Computed values

r2SCAN meta-GGA predicts that Dy2Pd3ZnSi4 (space group P-4m2, #115) has a magnetic moment per atom of 0.95 μB/atom.
r2SCAN meta-GGA predicts that Sn3CGe2 (space group P-4m2, #115) has a mean atomic volume of 24.1 A^3/atom.